First-principles data

Calculations on Cu₂SiS₂Te [Imm2] (lattice parameters set to Cu₂GeS₂Te values) with PBE0 yield a computed energy band gap of 2.24 eV.
Calculations on FeCu12In3 [P4/mmm] with HSE06 yield a computed energy band gap of 0.00 eV.
Calculations on Ge₇Si₆C₃ [R3m] with MGGAC yield a DOS within ~0.4 eV of E_F of 0.079 states/eV per atom.
Calculations on ZrTi₂NbN₄ [R3m] with SevenNet-0 (machine-learned potential) yield an elastic stiffness c44 of 154.5 GPa, a Voigt-Reuss-Hill Poisson ratio ν_VRH of 0.341, a v_L (polycrystal) of 7.771 km/s, a shear sound speed (polycrystalline) of 3.816 km/s and an elastic Debye temperature θ_D of 579.9 K.
With revTPSS, we obtain for CClSb [I4mm] a computed energy band gap of 2.44 eV.
Calculations on Ba3TiO5 [P-43m] with HSE06 yield a bulk modulus K of 74 GPa.
With r2SCAN, we obtain for CaIn₂Bi₂ [P6₃/mmc] a volume per atom of 34.4 Å³ per atom.
Calculations on Co₂Pt [P-3m1] with PET-OMat-S (machine-learned potential) yield a bulk modulus K of 210 GPa.
Calculations on Sc4PbAsTe2 [P2/m] with OFR2 yield a DOS within ~0.2 eV of E_F of 0.377 states/eV per atom.
With rev-vdW-DF2, we obtain for PbH₃Br [Cmc2₁] a computed minimum direct band gap of 3.359 eV.
Calculations on SnGe₂SiO₈ [Cmmm] with LAK (remark: doubtful: it includes the strain energy of another functional's geometry) yield an E_form of -2.10 eV atom⁻¹.
Calculations on CdZnSe₂ [Pna2₁] with HSE06 yield a ρ_calc of 5.381 g cm⁻³, an average distance from each atom to its closest neighbor of 2.514 Å, a cell parameter a of 7.225 Å, a cell length b of 8.384 Å, a unit-cell parameter c of 6.841 Å and a ⟨d_NN⟩ (Se site, 4-fold coordination) of 2.565 Å.
With HSE06, we obtain for MnPdSb₄ [P2/m] (↑↓↑↓ spin order) a computed energy band gap of 0.00 eV.
Calculations on Pd₇Tl [Fm-3m] (lattice parameters set to Pd₇Al values) with r²SCAN+D3(BJ) yield a DOS within ~0.2 eV of E_F of 1.219 states/eV per atom.
Calculations on CaGdSeS [P4mm] with r2SCAN (remark: not the ground state) yield a net magnetic moment μ of 1.79 μ_B/atom.
Calculations on C₂N₂O₆Se₂ [C2/c] with r²SCAN+D3(BJ)-ATM yield an electron effective mass of 0.90 m₀.
With SevenNet-l3i5 (machine-learned potential), we obtain for In3BN2P2 [P3m1] an E_form of 0.05 eV atom⁻¹.
Calculations on MnFe₂Ni₅ [Cmmm] with r²SCAN-L (remark: doubtful: it includes the strain energy of another functional's geometry) yield an E_form of -0.05 eV atom⁻¹.
Calculations on CoCrF₆ [R-3] with PBEsol+DMFT yield a computed energy band gap of 3.23 eV.
Calculations on Ag₃Mn₃VS₈ [R-3m] with r2SCAN yield an E_form of -0.71 eV atom⁻¹.
With HSE06, we obtain for Li₂HgSiSSe₃ [Cm] (Cm chemical order, 50% hetero-pairs) a ρ_calc of 4.521 g cm⁻³, an average distance from each atom to its closest neighbor of 2.325 Å, a cell parameter a of 10.94 Å, a cell length b of 8.310 Å, a unit-cell parameter c of 8.269 Å and a cell angle beta (conventional cell) of 90.64 °.
With r2SCAN, we obtain for TiNb₄ [I4/m] (at p = 6 GPa) a DOS within ~0.2 eV of E_F of 1.444 states/eV per atom.
With PBEsol, we obtain for Mn₅Ga₂Si [I4/mmm] (remark: doubtful: the cells may be in different spin or electronic states, so their differences needn't come from the stated change) a DOS within ~0.4 eV of E_F of 0.708 states/eV per atom and a largest on-site spin moment of 2.483 μB.
Calculations on C₁₀H₁₆N₂O₃Te₄ [C2/c] with SCAN+rVV10 yield a hole effective mass m_h* harmonically averaged over directions of 3.810 m₀.
Calculations on pyrite IrO₂ (+1.5% equibiaxial strain in (001)) with r2SCAN yield a ρ_calc of 12.44 g cm⁻³, an average distance from each atom to its closest neighbor of 2.009 Å, a shortest Ir–X distance (X in the first shell) of 2.009 Å, a maximum first-shell Ir–neighbour separation r_max of 2.023 Å and an ε_⊥ (normal to the (001) plane) of -1.388 %. Experiment gives unstrained IrO2 (tetragonal, P42/mnm) a density of 11.72 g/cm³.
Calculations on Cd₅Hg₂Se₂Te₅ [R3m] with LDA (remark: doubtful: it includes the strain energy of another functional's geometry) yield an E_form of -0.27 eV atom⁻¹.
With r²SCAN0, we obtain for SnGe₃Se₃Te [Amm2] (-1% equibiaxial strain in (100)) a strong-absorption onset (α = 10 μm⁻¹) of 1.389 eV, a R at 589 nm of 63.34 %, a refractive index at 589 nm of 6.759, an absorption index k at 589 nm of 3.680, a refractive index at 193 nm of 0.957 and an absorption index k at 193 nm of 2.067.
Calculations on MnGeTe₃ [R-3] (spin-paired calculation) with HSE06 yield a computed energy band gap of 0.00 eV.
With WC, we obtain for TiAu₄ [C2/m] (remark: doubtful: it includes the strain energy of another functional's geometry) a total energy with respect to the I4/m structure of 56.17 meV per atom.
With PET-MAD-S 1.6 (machine-learned potential), we obtain for AuAg₈ [I4/mmm] (+1% equibiaxial strain in (001)) an energy relative to the unstrained structure of 0.874 meV per atom and a mean in-plane normal stress in the tension-positive convention of 0.769 GPa.
Calculations on Sr₂AlGaSn₂H₂ [P3m1] with PBEsol yield a volume per atom of 21.4 Å³ per atom.
With LDA, we obtain for TiCo [Pm-3m] (-2% equibiaxial strain in (110)) a DOS within ~0.2 eV of E_F of 1.329 states/eV per atom, an average electron speed at the Fermi level of 3.280 10⁵ m/s and a largest on-site spin moment of 0.000 μB.